Computed values

[GFN1-xTB (tight binding)] Ga5AlN6 (space group P31m), +1.5% biaxial strain in the (0001) plane: E_strain = 3.762 meV per atom, half-trace of the in-plane stress tensor (compression negative) = 3.042 GPa